| Crystal | Space group | Theory | Result |
|---|---|---|---|
| LaAg<sub>4</sub>ZnAl<sub>2</sub> | R-3m | r²SCAN | Zn 3d PDOS per atom integrated over occupied states 10; zinc 3d band centre (filled states only, Fermi level at zero) -7.89 eV; Al 3p PDOS per atom integrated over occupied states 2.7; aluminum 3p band centre (filled states only, Fermi level at zero) -2.72 eV |
| LaNiPdSn2 | P4/nmm | r²SCAN | La 5d PDOS per atom integrated over occupied states 2.2; lanthanum 5d band centre (filled states only, Fermi level at zero) -2.29 eV; La 4f PDOS per atom integrated over occupied states 0.2; lanthanum 4f band centre (filled states only, Fermi level at zero) -1.70 eV; Ni 3d PDOS per atom integrated over occupied states 8.9; nickel 3d band centre (filled states only, Fermi level at zero) -1.86 eV |
| CuGe<sub>2</sub>Se<sub>4</sub> | P-42m | r²SCAN+rVV10 | Cu 3d PDOS per atom integrated over occupied states 9.7; copper 3d band centre (filled states only, Fermi level at zero) -2.71 eV; Ge 4s PDOS per atom integrated over occupied states 1.5; germanium 4s band centre (filled states only, Fermi level at zero) -9.67 eV; Ge 4p PDOS per atom integrated over occupied states 2.2; Se 4p PDOS per atom integrated over occupied states 4.4 |
| AuCsBr2 | R-3m | r²SCAN+rVV10 | Cs 5p PDOS per atom integrated over occupied states 6.0; centre of gravity of the occupied Cs 5p states with respect to the top of the valence band -7.07 eV; Au 5d PDOS per atom integrated over occupied states 9.7; centre of gravity of the occupied Au 5d states with respect to the top of the valence band -1.63 eV; Br 4p PDOS per atom integrated over occupied states 5.6; centre of gravity of the occupied Br 4p states with respect to the top of the valence band -1.74 eV |
| La3Sc2Ag3 | Immm | r²SCAN | Ag 4d PDOS per atom integrated over occupied states 9.7; silver 4d band centre (filled states only, Fermi level at zero) -5.13 eV |
| Ba<sub>2</sub>La<sub>3</sub>Se<sub>6</sub> | C2/m | r²SCAN+rVV10 | Ba 5p PDOS per atom integrated over occupied states 6.0; barium 5p band centre (filled states only, Fermi level at zero) -14.48 eV; La 5d PDOS per atom integrated over occupied states 1.9; La 4f PDOS per atom integrated over occupied states 0.2; lanthanum 4f band centre (filled states only, Fermi level at zero) -3.22 eV; Se 4p PDOS per atom integrated over occupied states 4.9 |
| Y<sub>3</sub>AsTe<sub>2</sub> | P-3m1 | r²SCAN+rVV10 | Y 4d PDOS per atom integrated over occupied states 2.1; As 4s PDOS per atom integrated over occupied states 1.5; arsenic 4s band centre (filled states only, Fermi level at zero) -11.53 eV; As 4p PDOS per atom integrated over occupied states 3.9; arsenic 4p band centre (filled states only, Fermi level at zero) -3.43 eV; Te 5s PDOS per atom integrated over occupied states 1.6 |
| InSnO<sub>2</sub> | R-3m | r²SCAN | Sn 5p PDOS per atom integrated over occupied states 1.8; tin 5p band centre (filled states only, Fermi level at zero) -3.77 eV; O 2p PDOS per atom integrated over occupied states 4.9; oxygen 2p band centre (filled states only, Fermi level at zero) -4.32 eV |
| Hf<sub>2</sub>NiGa<sub>3</sub> | Cm | r²SCAN | Hf 5d PDOS per atom integrated over occupied states 3.1; hafnium 5d band centre (filled states only, Fermi level at zero) -2.32 eV; Ni 3d PDOS per atom integrated over occupied states 8.8; nickel 3d band centre (filled states only, Fermi level at zero) -2.07 eV; Ga 4s PDOS per atom integrated over occupied states 1.0; gallium 4s band centre (filled states only, Fermi level at zero) -7.28 eV |
| Y<sub>3</sub>CoIn<sub>3</sub>Ge<sub>2</sub> | P-62m | r²SCAN | Y 4d PDOS per atom integrated over occupied states 2.1; yttrium 4d band centre (filled states only, Fermi level at zero) -2.55 eV; Co 3d PDOS per atom integrated over occupied states 7.9; cobalt 3d band centre (filled states only, Fermi level at zero) -1.83 eV; In 5s PDOS per atom integrated over occupied states 1.1; indium 5s band centre (filled states only, Fermi level at zero) -6.39 eV |
| Ca<sub>2</sub>MgPt<sub>4</sub>Sb<sub>3</sub> | P-4m2 | r²SCAN | Pt 5d PDOS per atom integrated over occupied states 9.3; platinum 5d band centre (filled states only, Fermi level at zero) -3.60 eV; Sb 5s PDOS per atom integrated over occupied states 1.7; antimony 5s band centre (filled states only, Fermi level at zero) -10.35 eV; Sb 5p PDOS per atom integrated over occupied states 3.8; antimony 5p band centre (filled states only, Fermi level at zero) -4.09 eV |
| HfTi<sub>2</sub>NiPd<sub>3</sub>As<sub>4</sub> | Pm | r²SCAN | Pd 4d PDOS per atom integrated over occupied states 9.2; palladium 4d band centre (filled states only, Fermi level at zero) -3.79 eV; As 4s PDOS per atom integrated over occupied states 1.6; arsenic 4s band centre (filled states only, Fermi level at zero) -12.18 eV; As 4p PDOS per atom integrated over occupied states 3.8; arsenic 4p band centre (filled states only, Fermi level at zero) -4.30 eV |
| CsBaBiCl<sub>6</sub> | P-31c | r²SCAN+rVV10 | Bi 6p PDOS per atom integrated over occupied states 1.8; Cl 3p PDOS per atom integrated over occupied states 5.6; centre of gravity of the occupied Cl 3p states with respect to the top of the valence band -1.31 eV |
| Pd<sub>8</sub>Cu<sub>3</sub>Au<sub>8</sub> | P-1 | r²SCAN | Pd 4d PDOS per atom integrated over occupied states 9.4; palladium 4d band centre (filled states only, Fermi level at zero) -2.22 eV; Cu 3d PDOS per atom integrated over occupied states 9.8; copper 3d band centre (filled states only, Fermi level at zero) -2.04 eV; Au 5d PDOS per atom integrated over occupied states 9.7; gold 5d band centre (filled states only, Fermi level at zero) -4.19 eV |
| Rh<sub>2</sub>ZnIn | Fm-3m | r²SCAN | Rh 4d PDOS per atom integrated over occupied states 8.6; rhodium 4d band centre (filled states only, Fermi level at zero) -2.09 eV; Zn 3d PDOS per atom integrated over occupied states 10; zinc 3d band centre (filled states only, Fermi level at zero) -6.96 eV; In 5s PDOS per atom integrated over occupied states 1.1; indium 5s band centre (filled states only, Fermi level at zero) -6.49 eV |
| Mg<sub>2</sub>PdAl | P6<sub>3</sub>/mmc | r²SCAN | Pd 4d PDOS per atom integrated over occupied states 9.5; palladium 4d band centre (filled states only, Fermi level at zero) -3.74 eV; Al 3p PDOS per atom integrated over occupied states 2.9; aluminum 3p band centre (filled states only, Fermi level at zero) -2.60 eV |
| BaBi<sub>7</sub>Ti<sub>6</sub>O<sub>24</sub> | P1 | r²SCAN | Ti 3d PDOS per atom integrated over occupied states 2.0; centre of gravity of the occupied Ti 3d states with respect to the top of the valence band -3.24 eV; O 2p PDOS per atom integrated over occupied states 4.9; centre of gravity of the occupied O 2p states with respect to the top of the valence band -2.58 eV |
| GdN (gadolinium nitride) | Fm-3m | r²SCAN | Gd 5d PDOS per atom integrated over occupied states 1.4; gadolinium 5d band centre (filled states only, Fermi level at zero) -2.26 eV; Gd 4f PDOS per atom integrated over occupied states 7.0; gadolinium 4f band centre (filled states only, Fermi level at zero) -3.79 eV; N 2p PDOS per atom integrated over occupied states 4.1; nitrogen 2p band centre (filled states only, Fermi level at zero) -2.10 eV |
| C<sub>6</sub>H<sub>4</sub>ClN<sub>3</sub>O<sub>5</sub> | P2<sub>1</sub>/c | r²SCAN+rVV10 | C 2p PDOS per atom integrated over occupied states 2.5; centre of gravity of the occupied C 2p states with respect to the top of the valence band -5.18 eV; H 1s PDOS per atom integrated over occupied states 0.7; centre of gravity of the occupied H 1s states with respect to the top of the valence band -5.08 eV; O 2p PDOS per atom integrated over occupied states 4.3; centre of gravity of the occupied O 2p states with respect to the top of the valence band -3.54 eV |
| C<sub>20</sub>H<sub>14</sub>Te<sub>2</sub> | C2/c | r²SCAN+rVV10 | Te 5p PDOS per atom integrated over occupied states 4.0; centre of gravity of the occupied Te 5p states with respect to the top of the valence band -1.60 eV |
| KLiSnBr<sub>6</sub> | P-31c | r²SCAN+rVV10 | K 3p PDOS per atom integrated over occupied states 6.0; centre of gravity of the occupied K 3p states with respect to the top of the valence band -11.73 eV; Sn 5s PDOS per atom integrated over occupied states 1.2; centre of gravity of the occupied Sn 5s states with respect to the top of the valence band -7.12 eV; Sn 5p PDOS per atom integrated over occupied states 1.9; Br 4p PDOS per atom integrated over occupied states 5.4 |
| Lu2Pd2In | P4/mbm | r²SCAN | Lu 5d PDOS per atom integrated over occupied states 2.0; lutetium 5d band centre (filled states only, Fermi level at zero) -2.65 eV; Lu 4f PDOS per atom integrated over occupied states 14; lutetium 4f band centre (filled states only, Fermi level at zero) -5.08 eV; Pd 4d PDOS per atom integrated over occupied states 9.3; palladium 4d band centre (filled states only, Fermi level at zero) -3.52 eV |
| TlNiUS3 | Cmcm | r²SCAN | U 5f PDOS per atom integrated over occupied states 2.9; uranium 5f band centre (filled states only, Fermi level at zero) -0.99 eV; S 3p PDOS per atom integrated over occupied states 4.4; sulfur 3p band centre (filled states only, Fermi level at zero) -3.70 eV |
| ZnScInTe<sub>3</sub> | P2<sub>1</sub>/m | r²SCAN+rVV10 | Zn 3d PDOS per atom integrated over occupied states 10; centre of gravity of the occupied Zn 3d states with respect to the top of the valence band -7.71 eV; Sc 3d PDOS per atom integrated over occupied states 1.7; centre of gravity of the occupied Sc 3d states with respect to the top of the valence band -2.57 eV; In 5s PDOS per atom integrated over occupied states 1.9; centre of gravity of the occupied In 5s states with respect to the top of the valence band -3.74 eV |